{"formula": "Ba2Sc2O5", "sg": "Pbam", "xc": "DFT-HSE06", "net magnetic moment μ [μB per atom]": 0.00}
{"formula": "calcium hafnium oxide (Ca6HfO8)", "sg": "No. 225", "xc": "DFT-HSE06", "net magnetic moment μ [μB per atom]": 0.00}
{"formula": "scandium oxide (Sc2O)", "sg": "No. 141", "xc": "DFT-r2SCAN", "net magnetic moment μ [μB per atom]": 0.00}
{"formula": "Ga3O7As", "sg": "No. 160", "xc": "DFT-r2SCAN", "net magnetic moment μ [μB per atom]": 0.00}
{"formula": "Ca-La-Rh compound Ca2LaRh", "sg": "No. 63", "xc": "DFT-r2SCAN", "net magnetic moment μ [μB per atom]": 0.00}
{"formula": "Er2Ru3Si5", "sg": "Ibam", "xc": "DFT-r2SCAN", "remark": "4f moments left out", "net magnetic moment μ [μB per atom]": 0.00}
{"formula": "SrCa2Si6", "sg": "C2/m", "xc": "DFT-r2SCAN", "net magnetic moment μ [μB per atom]": 0.00}
{"formula": "praseodymium cobalt boride (PrCo12B6)", "sg": "No. 166", "xc": "DFT-r2SCAN", "remark": "4f moments left out", "net magnetic moment μ [μB per atom]": 0.51, "experiment": "saturation moment per atom = 0.442 μB (4 K, at 2 T)"}
{"formula": "HoFe4B", "sg": "P6/mmm", "xc": "r²SCAN+rVV10", "remark": "4f moments left out", "net magnetic moment μ [μB per atom]": 1.39}
{"formula": "MgZn4O5", "sg": "P3m1", "xc": "DFT-HSE06", "net magnetic moment μ [μB per atom]": 0.00}
{"formula": "Cr-Pd-Cu compound CrPd2Cu", "sg": "No. 123", "xc": "DFT-r2SCAN", "net magnetic moment μ [μB per atom]": 0.00}
{"formula": "magnesium carbide (Mg2C3)", "sg": "No. 58", "xc": "DFT-HSE06", "net magnetic moment μ [μB per atom]": 0.00}